Calculated properties

r²SCAN + one-dimensional multiphonon theory with HSE06 coupling run on GaN, V_Ga–Cd_Ga pair, net spin 1 μB at charge +1 and 0 μB at charge 0 (remark: the same atoms are lower as another defect; from an extrapolated curve; such values missed their lab check badly, and real capture can be far faster) finished: hole capture cross section by direct multiphonon emission at 300 K for the defect in charge state 0 = 4.9e-15 cm²
PBEsol on HSE06 geometries run on rutile GeO2 (P42/mnm), Si_Ge–Ga_Ge pair, charge 0, spin 1/2, about Cs symmetry, nucleus: O with 1 Si at 1.83 Å and 2 Ge at 1.92 Å, 2.51 Å from the atom with the most spin, mean of 2 alike finished: ¹⁷O Fermi contact term = -4.31 MHz, ¹⁷O dipolar hyperfine coupling T (A∥ = a_iso + 2T) = -10.3 MHz, electric quadrupole interaction constant eQV_zz/h of O-17 = 6.42 MHz, integrated spin magnetization in the atom's Voronoi volume = 0.063 electrons
DFT-r2SCAN run on Cu_Al substitutional defect at the coincidence interface between RhAl(110) and O-terminated SiO2(0001) (α-quartz), substituting on the most open Al site, one solute atom per 1.25 nm², matched at 10:6 surface cells, rotated by 0°, SiO2 strained by 0.9% and -1.1% (remark: not checked against measurements; an idealized interface, with no sites tried inside the SiO2; the partner has distorted) finished: energy change on moving the solute from a substitutional site in bulk RhAl to the segregation site = 1.28 eV
HSE06 ΔSCF on r²SCAN+rVV10 geometries run on bixbyite-phase In2O3(111) after hydroxylation, with 3.4 OH/nm² in bridging positions, C atom (in C2H6In; bonded to 3 H and In; C-In 2.14 Å) of the adsorbed product of the step O-H* + InMe3 → O-InMe2* + CH4, coverage 0.56 per nm² (remark: its lab check passed, but had no case like this; the product may have lower forms) finished: BE(C 1s) relative to E_vac of the surface prior to adsorption (single-line experimental calibration) = 287.93 eV
HSE06 (relaxed in HSE06) + transition-state theory with r²SCAN prefactors run on an O vacancy holding two H in amorphous In-Ga-Zn oxide (In:Ga:Zn = 1:1:4), mean over sites (remark: a learned potential made the glass; not checked against measurements) finished: log10 of the lowest-barrier reaction rate (per second) from two H on metals to one H on metal and a hydroxyl at 100 °C in charge state 0 = -6.2, log10 of the lowest-barrier reaction rate (per second) from two H on metals to one H on metal and a hydroxyl at 250 °C in charge state 0 = -0.8, log10 of the lowest-barrier reaction rate (per second) from two H on metals to one H on metal and a hydroxyl at 400 °C in charge state 0 = 2.3
DFT-r2SCAN run on H interstitial in amorphous In-Hf-Zn-O (In:Hf:Zn = 3:1:2), 145-atom sample no. 3, Fermi level at the conduction band minimum, against ½H2 (remark: a learned potential made the glass; not checked against measurements) finished: formation energy at the most stable site in charge state +1 = -1.05 eV, minimum E_form over sites (q = -1, non-hydride structures omitted at q = -1) = 0.60 eV
r²SCAN+rVV10//rev-vdW-DF2 run on reaction Co(Me-amd)2* → Co(Me-amd)* + Me-amd* on Si-terminated CoSi2(111) precovered with 16.1 Si per nm², 1.49 nm² cell, Me-amd: N,N'-dimethylacetamidinate (remark: the same calculation in rev-vdW-DF2 missed its lab check on clean surfaces' barriers; the saddle has no imaginary mode on a rigid slab; may be bound too weakly, as this method favours another spin) finished: activation energy from the adsorbed reactant = 0.93 eV, saddle-point energy with respect to the gaseous reactant = -3.11 eV
r²SCAN+rVV10 run on α-cristobalite SiO2(101) slab with single (Q3) silanols at a coverage of 4.9 nm⁻², Br atom (in a molecule with no bond to the surface; bonded to 3 F) of intact adsorbed BrF3, coverage 0.61 per nm² finished: minimum Br–F bond length = 1.76 Å, maximum bond distance r_max(Br–F) = 1.95 Å, perpendicular height above the outermost heavy atom of the adsorbate-free substrate = 1.2 Å